{"compound": "fluorite CdF2", "space_group": "Fm-3m", "system": "at 2.5 GPa", "method": "GLLB-SC", "effective mass of electrons [m0]": 0.47, "expt.": "CdF2 (Fm-3m) at ambient pressure: electron mass = 0.4 m_e"}
{"compound": "BeZnS2", "space_group": "P3m1", "method": "PBEsol+D3(BJ)", "effective mass of electrons [m0]": 0.48}
{"compound": "rhombohedral CdCS3", "space_group": "R-3c", "method": "r2SCAN", "effective mass of electrons [m0]": 0.52}
{"compound": "rhombohedral magnesium carbodiimide (MgCN2)", "space_group": "R-3m", "system": "biaxially strained by +2.4% in the (0001) plane, cell otherwise fixed", "method": "GLLB-SC", "effective mass of electrons [m0]": 1.12}
{"compound": "B4SbP3", "space_group": "P-43m", "method": "PBEsol+D3(BJ)", "effective mass of electrons [m0]": 0.29}
{"compound": "rhombohedral ordered Mg0.5Zn0.5Se", "space_group": "R3m", "method": "PBEsol", "effective mass of electrons [m0]": 0.13}
{"compound": "trigonal Al3AsSb2", "space_group": "P3m1", "system": "uniaxial strain ∥ [0001]: -1.5%", "method": "PBEsol", "effective mass of electrons [m0]": 0.10}
{"compound": "rock-salt barium monosulfide", "system": "biaxially strained by -0.5% in the (001) plane", "method": "r2SCAN+D3(BJ)", "remark": "doubtful", "effective mass of electrons [m0]": 0.42}